Computed values

Rb<sub>4</sub>Np<sub>3</sub>PuO<sub>12</sub> (rubidium neptunium plutonium oxide) [No. 12] by r2SCAN+U → closest Np–O contact distance 2.03 Å, closest Pu–O contact distance 2.15 Å, closest Rb–O contact distance 3.03 Å
La<sub>6</sub>RuIr<sub>2</sub>Pt intermetallic [No. 146] by r2SCAN → N(E<sub>F</sub>) 0.45 per eV per atom
LaOBr [No. 129] by r2SCAN → ratio of bulk to shear moduli (K/G) 1.52, v<sub>l</sub> 3.64 km s⁻¹, v<sub>t</sub> 2.15 km s⁻¹, Debye-averaged speed of sound 2.39 km s⁻¹, Debye temperature θ<sub>D</sub> 254 K, glass limit of κ<sub>lat</sub> 0.57 W/m-K
VMoRhIr intermetallic [No. 47] by r2SCAN → free-carrier plasma frequency 7.24 eV, √⟨v_F²⟩ 6.01 ×10⁵ m/s, λ × ρ<sub>0</sub> 6.05 ×10⁻¹⁶ Ω m², min. plasma freq. 7.17 eV, highest plasma frequency ω<sub>p</sub> in any direction 7.35 eV, ρλ along the most favorable axis 5.63 ×10⁻¹⁶ Ω m²
La<sub>3</sub>Mg<sub>4</sub>Ir<sub>4</sub> intermetallic [No. 71] by r2SCAN → free-carrier plasma frequency 3.42 eV, √⟨v_F²⟩ 5.00 ×10⁵ m/s, λ × ρ<sub>0</sub> 22.9 ×10⁻¹⁶ Ω m², min. plasma freq. 2.96 eV, highest plasma frequency ω<sub>p</sub> in any direction 3.72 eV, ρλ along the most favorable axis 18.9 ×10⁻¹⁶ Ω m²
Y3MgRhIr2Sn2 [Amm2] by r2SCAN → ⟨q<sub>Bader</sub>⟩(Y) 1.69 e, ⟨q<sub>Bader</sub>⟩(Mg) 1.45 e, ⟨q<sub>Bader</sub>⟩(Rh) -1.78 e, ⟨q<sub>Bader</sub>⟩(Ir) -2.25 e, ⟨q<sub>Bader</sub>⟩(Sn) -0.11 e
Sr<sub>3</sub>ZnAl<sub>3</sub>Ge<sub>2</sub> (strontium zinc aluminum germanide) [No. 189] by r2SCAN → Fermi-level DOS projected onto Sr 4d orbitals (per eV per Sr atom) 0.28, Fermi-level DOS projected onto Zn 3d orbitals (per eV per Zn atom) 0.021, Fermi-level DOS projected onto Al 3p orbitals (per eV per Al atom) 0.35, Fermi-level DOS projected onto Ge 4s orbitals (per eV per Ge atom) 0.045, Fermi-level DOS projected onto Ge 4p orbitals (per eV per Ge atom) 0.26
Ti<sub>2</sub>TaZn<sub>2</sub> intermetallic [No. 139] by r2SCAN → net magnetization 0.00 Bohr magnetons per atom